Simulation summary

the IrO2/ZnO/IrO2 stack in short circuit ((0001)-oriented wurtzite film, O-terminated (101) electrodes) (8 cation planes thick, rutile IrO2 strained to fit the film, abrupt single-domain model, at the interface that the polarization points toward) was studied in r2SCAN+rVV10 (remark: not checked against measurements), where its distance between the film's outermost cation plane and the first electrode plane equals 1.77 angstrom, its corrugation of the electrode plane nearest the film equals 0.05 angstrom, its Q_Bader/A of the electrode's nearer half equals -2.99 e/nm², its mean QTAIM charge of the outermost O atoms in the film equals -1.25 e and its greatest out-of-plane protrusion of the film's O atoms past its interfacial cation layer equals -0.48 angstrom.
a ferroelectric Pca2_1 HfO2(001) film sandwiched between W(110) electrodes under short-circuit conditions (8 cation planes thick, bcc W strained to fit the film, abrupt single-domain model, polarization counted from cubic fluorite, with 1/2 O removed for each outermost cation at its top interface, polarized toward the top interface, at the interface that the polarization points toward) was studied in r2SCAN+rVV10 (remark: not checked against measurements; the film reconstructed here), where its distance between the film's outermost cation plane and the first electrode plane equals 2.46 angstrom, its corrugation of the electrode plane nearest the film equals 0.31 angstrom, its Q_Bader/A of the electrode's nearer half equals -2.67 e/nm², its mean QTAIM charge of the outermost O atoms in the film equals -1.28 e and its greatest out-of-plane protrusion of the film's O atoms past its interfacial cation layer equals 0.72 angstrom.
Within r2SCAN+rVV10, a ferroelectric Pca2_1 ZrO2(111) film sandwiched between Ru(0001) electrodes under short-circuit conditions (6 cation planes thick, hcp Ru strained to fit the film, abrupt single-domain model, polarization counted from cubic fluorite, with 1/2 O removed and 1/2 N added for each outermost cation at its top interface, polarized away from the top interface, at the interface that the polarization points toward) (remark: not checked against measurements) is found to have a distance between the film's outermost cation plane and the first electrode plane of 2.79 angstrom, a corrugation of the electrode plane nearest the film of 0.15 angstrom, a Q_Bader/A of the electrode's nearer half of -0.77 e/nm², a mean QTAIM charge of the outermost O atoms in the film of -1.28 e and a greatest out-of-plane protrusion of the film's O atoms past its interfacial cation layer of 0.79 angstrom.
Within r2SCAN+rVV10, the TiN/Al0.67Sc0.33N/TiN stack in short circuit ((0001)-oriented wurtzite film, Ti-terminated (111) electrodes) (8 cation planes thick, ordered alloy with zigzag chains of the rarer cation, rock-salt TiN strained to fit the film, single domain, with Si in place of all the outermost cations at its top interface, polarized away from the top interface, at the interface that the polarization points away from) (remark: not checked against measurements; the electrode is strained by up to 5.6%; an interface reacted) is found to have a distance between the film's outermost cation plane and the first electrode plane of 2.43 angstrom, a corrugation of the electrode plane nearest the film of 0.24 angstrom, a Q_Bader/A of the electrode's nearer half of 10.75 e/nm², a mean QTAIM charge of the outermost N atoms in the film of -1.99 e and a greatest out-of-plane protrusion of the film's N atoms past its interfacial cation layer of 1.23 angstrom.